Formula & Space group & Functional & Remark & Pugh ratio (K/G) & Longitudinal acoustic velocity [km/s] & Sound velocity vT (shear mode) [km/s] & Average sound speed v_avg [km/s] & Debye characteristic temperature [K] & κ_min [W m-1 K-1] \\
\hline
cubic BaS5Si2 & Fd-3m, no. 227 & r2SCAN+rVV10 & - & 2.17 & 4.41 & 2.35 & 2.63 & 268 & 0.60 \\
tetragonal GeHfPd5 & P4/mmm, no. 123 & r²SCAN & metallic, and in good metals electrons carry most of the heat & 2.61 & 4.79 & 2.41 & 2.71 & 320 & 0.84 \\
Y4IrTe3 & Cmmm & r2SCAN+rVV10 & metallic, and in good metals electrons carry most of the heat & 1.94 & 3.97 & 2.19 & 2.45 & 239 & 0.50 \\
triclinic C10H10BrClN2OS & P-1, no. 2 & r2SCAN+rVV10 & - & 2.87 & 3.26 & 1.59 & 1.78 & 238 & 0.72 \\
orthorhombic Ba2F2S3V & Pnma, no. 62 & r²SCAN & - & 2.08 & 4.22 & 2.28 & 2.55 & 267 & 0.60 \\
triclinic Ca3Mn2O12W2 & P1, no. 1 & r2SCAN+U & - & 1.82 & 6.53 & 3.68 & 4.09 & 534 & 1.5 \\
tetragonal Mn5MoV4 & P4/mmm, no. 123 & r²SCAN & metallic, and in good metals electrons carry most of the heat & 1.34 & 5.21 & 3.19 & 3.52 & 442 & 1.1 \\
monoclinic AgSrTe3Y & P2_1/m, no. 11 & r2SCAN+rVV10 & - & 2.03 & 3.34 & 1.82 & 2.03 & 192 & 0.39 \\
tetragonal Ir6MnRh & P4/mmm, no. 123 & r²SCAN & metallic, and in good metals electrons carry most of the heat & 1.65 & 5.40 & 3.13 & 3.47 & 429 & 1.1 \\
tetragonal ErMn12 & I-4m2, no. 119 & r²SCAN & metallic, and in good metals electrons carry most of the heat & 1.09 & 4.74 & 3.05 & 3.34 & 397 & 0.96 \\
orthorhombic Ba7BiSe5 & Cmcm, no. 63 & r2SCAN+rVV10 & - & 1.83 & 3.36 & 1.89 & 2.10 & 185 & 0.35 \\
orthorhombic Mo5Nb6V & Immm, no. 71 & r²SCAN & metallic, and in good metals electrons carry most of the heat & 2.81 & 5.79 & 2.85 & 3.20 & 373 & 0.98 \\
tetragonal CuIr4Sc5 & P4/mmm, no. 123 & r²SCAN & metallic, and in good metals electrons carry most of the heat & 2.02 & 4.92 & 2.69 & 3.00 & 349 & 0.88 \\
I-copper tungsten sulfide & - & r2SCAN+rVV10 & - & 1.48 & 3.50 & 2.08 & 2.31 & 249 & 0.56 \\
monoclinic C4H6CoO6 & P2_1/c, no. 14 & r2SCAN+U+rVV10 & - & 0.87 & 3.83 & 2.58 & 2.82 & 408 & 1.2 \\
Sc4PdPt2Au & R-3m & r²SCAN & metallic, and in good metals electrons carry most of the heat & 3.15 & 4.36 & 2.06 & 2.32 & 262 & 0.68 \\
tetragonal Ca2MgPt4Si3 & P-4m2, no. 115 & r²SCAN & metallic, and in good metals electrons carry most of the heat & 5.29 & 4.16 & 1.62 & 1.83 & 208 & 0.60 \\
CaLa2Cr2Ti2O12 & C2 & r2SCAN+U & - & 1.93 & 7.77 & 4.30 & 4.79 & 629 & 1.8 \\
orthorhombic AgBaSTe2Y & Cmcm, no. 63 & r2SCAN+rVV10 & - & 1.69 & 3.79 & 2.18 & 2.42 & 235 & 0.48 \\
orthorhombic ErGa & Cmcm, no. 63 & r²SCAN & metallic, and in good metals electrons carry most of the heat & 1.50 & 4.10 & 2.43 & 2.70 & 283 & 0.62 \\
orthorhombic OPdY3 & Cmcm, no. 63 & r²SCAN & metallic, and in good metals electrons carry most of the heat & 2.65 & 4.66 & 2.34 & 2.62 & 284 & 0.69 \\
cubic CoIrTi2 & Fm-3m, no. 225 & r²SCAN & metallic, and in good metals electrons carry most of the heat & 2.33 & 5.60 & 2.93 & 3.28 & 402 & 1.1 \\
monoclinic Na4O6SbSc & C2, no. 5 & r²SCAN & - & 1.51 & 6.46 & 3.83 & 4.24 & 554 & 1.5 \\
rhombohedral Au3Ti2Zn3 & R3m, no. 160 & r²SCAN & metallic, and in good metals electrons carry most of the heat & 5.35 & 3.91 & 1.51 & 1.71 & 203 & 0.61 \\